First-principles data

aqueous [Fe(CH2N5)2(H2O)4], octahedral, quintet, ligand bound by 2 ring N; ligand, in any protonation state: 5-aminotetrazolate
functional: ωB97M-V/SMD//B3LYP-D4 with no outer waters
lowest Wiberg bond order from Fe to the ligand's ring N: 0.22
highest Wiberg bond order from Fe to the ligand's ring N: 0.24
Wiberg bond order from Fe to water: 0.14